First-principles data

[r²SCAN-D4//ωB97X-D3(BJ)] gas-phase dissociative ionization e⁻ + LaMe → La⁺ + CH3 + 2 e⁻ (remark: not checked against measurements; an atom's spin-orbit lowering may be too small): thermodynamic threshold energy at 0 K = 8.00 eV
[PBE0-D3(BJ)//ωB97X-D3(BJ)] SiHClI⁻ + F dissociation channel of electron attachment to an isolated SiHFClI molecule (remark: not checked against measurements): thermodynamic threshold energy at 0 K = 3.73 eV
[r²SCAN-D4//ωB97X-D3(BJ)] the gas-phase dissociative electron attachment e⁻ + CH2FCH2F → CH2FCH2 + F⁻, parent molecule: 1,2-difluoroethane (remark: not checked against measurements): thermodynamic threshold energy at 0 K = 1.30 eV
[PBE0-D3(BJ)//ωB97X-D3(BJ)] gas-phase dissociative electron attachment e⁻ + Ge(OEt)3 → Ge(OEt)2 + OEt⁻ (remark: not checked against measurements): thermodynamic threshold energy at 0 K = -0.05 eV
[r²SCAN-D4//ωB97X-D3(BJ)] gas-phase ion-pair dissociation e⁻ + GaCl2(OCH2CF3) → GaCl(OCH2CF3)⁺ (rearranged) + Cl⁻ + e⁻ (remark: not checked against measurements): thermodynamic threshold energy at 0 K = 8.21 eV
[ωB97M-V//ωB97X-D3(BJ)] SiF3SiF2⁻ + F dissociation channel of electron attachment to an isolated Si2F6 molecule, parent molecule: hexafluorodisilane (remark: not checked against measurements): thermodynamic threshold energy at 0 K = 4.12 eV
[CCSD(T)//ωB97X-D3(BJ)] gas-phase ion-pair formation e⁻ + BCl3(OMe2) → BCl2(OMe2)⁺ + Cl⁻ + e⁻ (remark: not checked against measurements): thermodynamic threshold energy at 0 K = 6.61 eV
[CCSD(T)//ωB97X-D3(BJ)] Te(CF3)⁻ + H dissociation channel of electron attachment to an isolated TeH(CF3) molecule (remark: not checked against measurements): thermodynamic threshold energy at 0 K = 0.10 eV
[r²SCAN-D4//ωB97X-D3(BJ)] electron-attachment-induced cleavage of vapor-phase CoHF2 into neutral CoF2 and the atomic hydrogen anion (remark: not checked against measurements): thermodynamic threshold energy at 0 K = 1.06 eV
[CCSD(T)//ωB97X-D3(BJ)] the gas-phase ion-pair formation e⁻ + GaBr2I → GaBr2⁺ + I⁻ + e⁻ (remark: not checked against measurements): thermodynamic threshold energy at 0 K = 7.70 eV
[r²SCAN-D4//ωB97X-D3(BJ)] the gas-phase dissociative electron attachment e⁻ + AlBr → Al⁻ + Br (remark: not checked against measurements): thermodynamic threshold energy at 0 K = 3.91 eV
[r²SCAN-D4//ωB97X-D3(BJ)] gas-phase dissociative ionization e⁻ + InH(OEt) → InH⁺ + OEt + 2 e⁻ (remark: not checked against measurements; a structure keeps a stray imaginary mode): thermodynamic threshold energy at 0 K = 9.75 eV
[PBE0-D3(BJ)//ωB97X-D3(BJ)] electron-attachment-induced cleavage of vapor-phase SiF3(NH3) into neutral SiF2(NH3) and the atomic fluorine anion (remark: not checked against measurements): thermodynamic threshold energy at 0 K = 1.05 eV
[r²SCAN-D4//ωB97X-D3(BJ)] gas-phase dissociative ionization e⁻ + CF3C≡CF → CF3CC + F⁺ + 2 e⁻, parent molecule: tetrafluoropropyne: thermodynamic threshold energy at 0 K = 23.14 eV
[r²SCAN-D4//ωB97X-D3(BJ)] gas-phase dissociative ionization e⁻ + ZnCl(Me-amd) → ZnCl⁺ + Me-amd + 2 e⁻, Me-amd: N,N'-dimethylacetamidinato (remark: not checked against measurements): thermodynamic threshold energy at 0 K = 12.64 eV
[r²SCAN-D4//ωB97X-D3(BJ)] gas-phase ion-pair formation e⁻ + SiH3(OiPr) → SiH3⁻ + OiPr⁺ (rearranged) + e⁻ (remark: not checked against measurements): thermodynamic threshold energy at 0 K = 8.82 eV
[r²SCAN-D4//ωB97X-D3(BJ)] gas-phase ion-pair formation e⁻ + ZrCl2(OMe)2 → ZrCl(OMe)2⁺ + Cl⁻ + e⁻ (remark: not checked against measurements): thermodynamic threshold energy at 0 K = 7.97 eV
[CCSD(T)//ωB97X-D3(BJ)] gas-phase electron-impact dissociative ionization e + YCl3(CO) → YCl3⁺ + CO + 2e (remark: not checked against measurements): thermodynamic threshold energy at 0 K = 11.33 eV
[B2GP-PLYP-D3(BJ)//ωB97X-D3(BJ)] gas-phase ion-pair dissociation e⁻ + HOCO → CO2⁺ + H⁻ + e⁻, parent molecule: hydroxyformyl radical (remark: not checked against measurements): thermodynamic threshold energy at 0 K = 13.24 eV
[B2GP-PLYP-D3(BJ)//ωB97X-D3(BJ)] gas-phase dissociative electron attachment e⁻ + Ru(allyl)I(CO)2 → Ru(allyl)(CO)2⁻ + I (remark: not checked against measurements): thermodynamic threshold energy at 0 K = 0.10 eV
[PBE0-D3(BJ)//ωB97X-D3(BJ)] gas-phase ion-pair dissociation e⁻ + CrOBr → CrO⁺ + Br⁻ + e⁻ (remark: not checked against measurements): thermodynamic threshold energy at 0 K = 8.62 eV
[PBE0-D3(BJ)//ωB97X-D3(BJ)] the gas-phase dissociative electron attachment e⁻ + SiH(OEt)3 → SiH(OEt)2⁻ + OEt (remark: not checked against measurements; a structure keeps a stray imaginary mode): thermodynamic threshold energy at 0 K = 3.68 eV
[r²SCAN-D4//ωB97X-D3(BJ)] gas-phase dissociative ionization e⁻ + Ti(OtBu) → Ti⁺ + OtBu + 2 e⁻ (remark: not checked against measurements; a ground state's spin is unsure): thermodynamic threshold energy at 0 K = 10.50 eV
[r²SCAN-D4//ωB97X-D3(BJ)] gas-phase dissociative ionization e⁻ + HfCl3(StBu) → HfCl2(StBu)⁺ (rearranged) + Cl + 2 e⁻ (remark: not checked against measurements): thermodynamic threshold energy at 0 K = 11.66 eV
[PBE0-D3(BJ)//ωB97X-D3(BJ)] gas-phase electron-impact dissociative ionization e + SiH(OH)3 → SiH(OH)2⁺ + OH + 2e (remark: not checked against measurements): thermodynamic threshold energy at 0 K = 12.49 eV
[PBE0-D3(BJ)//ωB97X-D3(BJ)] gas-phase electron-impact dissociative ionization e + MnCl(CO) → MnCl⁺ + CO + 2e (remark: not checked against measurements): thermodynamic threshold energy at 0 K = 8.61 eV
[ωB97M-V//ωB97X-D3(BJ)] electron-attachment-induced cleavage of vapor-phase InFBr into neutral InF and the atomic bromine anion (remark: not checked against measurements): thermodynamic threshold energy at 0 K = -2.03 eV
[B2GP-PLYP-D3(BJ)//ωB97X-D3(BJ)] the gas-phase dissociative ionization e⁻ + HfF4(py) → HfF3(py) + F⁺ + 2 e⁻, py: pyridine (remark: not checked against measurements): thermodynamic threshold energy at 0 K = 24.13 eV
[CCSD(T)//ωB97X-D3(BJ)] gas-phase dissociative ionization e⁻ + AlH3(py) → AlH2(py) + H⁺ + 2 e⁻, py: pyridine (remark: not checked against measurements): thermodynamic threshold energy at 0 K = 17.02 eV
[ωB97M-V//ωB97X-D3(BJ)] reaction RuO2(OH)2(g) + e⁻ → RuO2(OH)(g) + OH⁻(g) (remark: not checked against measurements): thermodynamic threshold energy at 0 K = 1.00 eV
[CCSD(T)//ωB97X-D3(BJ)] the gas-phase dissociative ionization e⁻ + SnOCl → SnCl + O⁺ + 2 e⁻ (remark: not checked against measurements): thermodynamic threshold energy at 0 K = 16.85 eV
[B2GP-PLYP-D3(BJ)//ωB97X-D3(BJ)] dissociative ionization of gaseous W(PF3)3 by electron impact to give W(PF3)2 + PF3⁺ + 2 e⁻ (remark: not checked against measurements): thermodynamic threshold energy at 0 K = 14.44 eV